Hf4GaS8 (F-43m)
functional: hybrid DFT (HSE06)
lowest optical-branch frequency at the BZ center (negative for an imaginary mode): 71.72 cm⁻¹

mercury tungstate (No. 63)
functional: DFT-PBEsol
hole effective mass m_h* harmonically averaged over directions: 1.570 m0

Ni4Co15Fe (No. 123), at p = 7.5 GPa
functional: DFT (r2SCAN)
V/N: 10.4 Å³/atom

Mo2TaS4 (No. 12)
functional: PET-OMat-S (machine-learned potential)
formation energy per atom: -0.72 eV atom⁻¹